Simulation summary

HSE06 hybrid DFT gives a Si dangling bond (backed by three Si, a model of the Pb1 centre) near the interface of SiO2 on Si(001) (0.6 Å into the Si from interface 2, total charge 0, reaction: Si-H + H′2 → Si-H′ + HH′) (remark: one path at one site in one model; this method missed its lab check) an energy barrier from the initial state to the transition state of 2.53 eV, a reverse barrier of 2.72 eV and a reaction energy, ΔE of -0.18 eV.
HISS predicts that a C dangling bond (backed by three Si, a C adatom over a second-layer C) near the interface of nitrided SiO2 on the polar faces of 4H-SiC (0.5 Å into the amorphous SiO2 from interface 1, the Si face, (0001), of 4H-SiC against nitrided SiO2, total charge +1, reaction: C-H + H in a bond of the channel → bare C + H2) (remark: one path at one site in one model; the bonds that change differ from those named; an end point may not be fully relaxed; more than one step, with one saddle converged; the same calculation in HSE06 missed its lab check) has an energy barrier from the initial state to the transition state of 1.50 eV.
RPBE predicts that a Si dangling bond (backed by two Si and one O) near the interface of SiO2 on Si0.75Ge0.25(001) strained to Si (0.7 Å into the Si0.75Ge0.25 from interface 2, total charge 0, reaction: Si-H → H in one of that atom's back bonds) (remark: one path at one site in one model; the same calculation in HSE06 missed its lab check) has an energy barrier from the initial state to the transition state of 1.71 eV.